compound; case; method; remark; result
Te on Se's site in free-standing monolayer InSe; -; HSE06; "a lower bound, as the guest's own compounds aren't counted; not checked against measurements"; "formation energy when neutral (In-rich, with Te from solid Te) -0.86 eV; formation energy when neutral (Se-rich, with Te from solid Te) 0.43 eV"
clean Si(001)-2×1; "band of the antisymmetric Si-C stretch of C bonded to four Si (mixed with the motion of the slab's own bonds; twist of SiH2 bonded to C and Si; one mode per cell) at the reacting site after the step Si2H6(g) → Si2H5* + H* (at the two atoms of one dimer (bare Si and bare C)), 2.4 nm² cell"; r²SCAN+rVV10; "the product may have lower forms; less sure, as it couples to atoms that were held"; harmonic wavenumber 636 cm-1
bixbyite In₂O₃; Cr_{In}, C2-symmetric In site, charge +1, 2 unpaired electrons, no free-carrier scattering, 1e20 defects/cm³; r²SCAN + T-matrix and Boltzmann transport; "this method missed its lab check on dopants that give free carriers; leaves out scattering by the defect's spin or reorientation"; "mean phonon-defect scattering rate from the mass change alone (0.5 THz) 0.0046 ns⁻¹; mean phonon-defect scattering rate from the mass change alone (1 THz) 0.070 ns⁻¹; mean phonon-defect scattering rate from the mass change alone (1.5 THz) 0.35 ns⁻¹; mean phonon-defect scattering rate from the mass change alone (2 THz) 1.1 ns⁻¹; mean phonon-defect scattering rate from the mass change alone (3 THz) 5.9 ns⁻¹; mean phonon-defect scattering rate from the mass change alone (4 THz) 23 ns⁻¹"
La,Ge-codoped m-Hf₀.₅Zr₀.₅O₂ (P21/c), 6.25% La and 3.12% Ge per cation site, compensating V_O on 1.56% of O sites; zero stress, one Zr₁₅Hf₁₄La₂GeO₆₃ special quasirandom structure (SQS); r²SCAN+rVV10; -; "effective coordination number of Ge 5.7; mean bond length of Ge 1.934 Å; effective coordination number of O 3.3; mean bond length of O 2.129 Å"
bare Ru(0001); "reaction HfCl4 → HfCl3* + Cl* at a full inhibitor layer of 3-hexyne (bound by hexyne → C6H9* + ½ H2; 3.2 per nm²), 1.57 nm² cell"; optB88-vdW//r²SCAN+rVV10; not checked against measurements; reaction energy (from the separated reactants to the adsorbed products) 0.21 eV
the product complex of the gas-phase reaction Si(CH3)2(N(CH3)2)2 + Si(OCH3)(OSiH3)3 → Si(CH3)2(OCH3)(N(CH3)2) + Si(OSiH3)3(N(CH3)2); "singlet; second reactant: a molecular model of a methoxy group; surface modeled: silica"; ωB97X-D3(BJ); -; "entropy at 298 K and 1 bar relative to the separated reactants -212.3 J/(mol K); total Hirshfeld charge on the first reactant's atoms 0.13 e"
CH₂NCH* + O* → CH₂NC* + OH* on Cu(111); -; harmonic transition-state theory on optB88-vdW//rev-vdW-DF2; the same calculation in rev-vdW-DF2 missed its lab check on barriers; "log10 of the forward rate constant in s⁻¹ (200 °C, per site at unit coverages) 8.3; log10 of the forward rate constant in s⁻¹ (300 °C, per site at unit coverages) 9.2; log10 of the forward rate constant in s⁻¹ (400 °C, per site at unit coverages) 9.9; log10 of the backward rate constant in s⁻¹ (300 °C, per site at unit coverages) 3.2"
amorphous In-Ga-Zn oxide (In:Ga:Zn = 1:1:2); In atom (bonded to 5 O at 2.08 to 2.13 Å), defect-free, quenched sample 2; HSE06 on r²SCAN geometries; "such values missed their lab check, which had only other elements; a learned potential made the glass"; quadrupole coupling C_Q of ¹¹⁵In 305 MHz
isolated neutral Sc–Ru atom pair; lowest state found, E(AB) − E(A) − E(B); scalar-relativistic LDA; not checked against measurements; "interaction energy (0.25 Å apart) 9575.7 eV; interaction energy (0.3 Å apart) 6378.6 eV; interaction energy (0.35 Å apart) 4294.5 eV; interaction energy (0.4 Å apart) 2983.4 eV; interaction energy (0.45 Å apart) 2144.0 eV; interaction energy (0.5 Å apart) 1576.8 eV"
the gas-phase reaction SiMe2(OMe)2 + HF → SiMeF(OMe)2 + CH4; -; ωB97M-V//PBE0-D3(BJ); -; "reaction enthalpy at 298 K -156.3 kJ/mol; Gibbs energy of reaction at 298 K and 1 bar -157 kJ/mol; Gibbs energy of reaction at 500 K and 1 bar -156 kJ/mol; Gibbs energy of reaction at 700 K and 1 bar -155 kJ/mol"
CuCl⁺ + NH₂ + 2e⁻ channel in electron ionization of gas-phase CuCl(NH₂); -; r²SCAN-D4//ωB97X-D3(BJ); "not checked against measurements; the double hybrid and the other functionals disagree"; thermochemical threshold energy at 0 K 12.64 eV
HCOOH* → HCOO* + H* on ethylbenzene-precovered Mo(110) (1.7 molecules/nm²); 1.75 nm² cell, PhEt: ethylbenzene; RPBE//rev-vdW-DF2; "the search may have missed a lower arrangement of the layer; the clean surface's cell may differ in width"; energy of the transition state less that on the clean surface, both relative to the gas 0.29 eV